Simulation summary

formula  symmetry  system  functional  remark  result  experiment
Pd2Cu5Ga  P4/mmm  (112) surface  r2SCAN  -  work function 4.79 eV  -
Ca3Al4Si6  P-3m1  -  r2SCAN  -  modulus of rigidity 44 GPa; Young's modulus E 107 GPa  -
AgCd2InSe4  I-42m, tetragonal  -  r2SCAN  -  ΔE_f -0.65 eV atom⁻¹  -
KPbIO6  P312, trigonal  -  HSE06  without LO-TO splitting  ω_max(Γ) 706 cm⁻¹  -
CsBeBr3  R3m, rhombohedral  (01-15)-oriented surface  r2SCAN+rVV10  -  specific surface energy 0.15 J/m^2  -
TlIn3S5  C2/m, monoclinic  -  a photodiode's simulation (drift-diffusion, with HSE06's gap and AMSET on r2SCAN's bands)  -  photodiode f_3dB 0.60 GHz; bandwidth-efficiency product (BEP) 0.60 GHz; saturation current density J_sat 72.5 A/cm²; photodiode quantum efficiency (QE) at 355 nm 100 %  -
LaYO3  Ibca, orthorhombic  -  HSE06  -  phonon thermal conductivity in the direction of highest conductivity at 300 K from HSE06 Boltzmann transport calculations 6.04 W/m·K  -
ScAu2  I4/mmm, tetragonal  -  r2SCAN  -  modulus of rigidity 52 GPa; Young's modulus E 137 GPa  -
PaSc3Os4  Im-3m, cubic  -  r2SCAN  -  crystallographic density D_x 13.41 g cm⁻³; E_hull (compound itself excluded from the hull) -15 meV per atom; energy of cohesion 6.88 eV atom⁻¹; density of states at the Fermi energy 0.42 per eV per atom  -
HfW2O8  C2/m, monoclinic  -  r2SCAN+rVV10  -  lattice thermal conductivity κ_a at 300 K from r2SCAN BTE calculations 4.40 W/m·K; phonon thermal conductivity along b at 300 K from r²SCAN Boltzmann transport calculations 4.55 W/m·K; lattice thermal conductivity along [001] at 300 K obtained by solving the BTE with r2SCAN force constants 2.18 W/m·K; mean free path above which phonons carry half of the heat at 300 K (Boltzmann transport, r²SCAN) 19.6 nm; average lattice thermal conductivity κ_L at 300 K without isotope scattering (Boltzmann transport equation, r2SCAN) 3.77 W/m·K; four-phonon contribution to the total scattering rate of heat-carrying phonons at 300 K (BTE, r2SCAN) 12.6 %  -
pilsenite (Bi4Te3)  R-3m  -  r2SCAN+D4  -  reflectivity difference ΔR between polarisations at λ = 1064 nm 3 points  -
MgAs2O6  P-31m, trigonal  -  HSE06  -  magnetization M 0.00 μ_B/atom  -
BaPt3Si  P4mm, tetragonal  -  r2SCAN  -  crystallographic density D_x 12.63 g cm⁻³; E_hull (compound itself excluded from the hull) 21 meV per atom; energy of cohesion 5.65 eV atom⁻¹; density of states at the Fermi energy 0.19 per eV per atom  -
Ca3GeN3  R-3  temperature: 300  PBEsol  -  largest principal value of the PBEsol BTE lattice thermal conductivity tensor at 300 K 6.34 W/m·K; orientation-averaged κ_ph at 300 K with all elements monoisotopic, from PBEsol Boltzmann transport 6.22 W/m·K; four-phonon scattering fraction for heat-carrying phonons at 300 K (BTE, PBEsol) 4.4 %; MFP above which phonons contribute half of κ_L at 300 K from the Boltzmann transport equation with PBEsol 50.0 nm; lattice thermal conductivity along the a axis at 300 K from the Boltzmann transport equation with the PBEsol functional 6.34 W/m·K; κ_ph,b (300 K, PBEsol BTE) 6.34 W/m·K  -
KNb6Se8  P-3  -  r2SCAN+rVV10  -  modulus of rigidity 55 GPa; Young's modulus E 137 GPa  -
body-centered cubic Nb  -  (321)-oriented surface  r2SCAN  -  specific surface energy 2.42 J/m^2  Nb (Im-3m): mean surface energy = 2.1 J/m² (high temperature, printed temperature unit doubtful)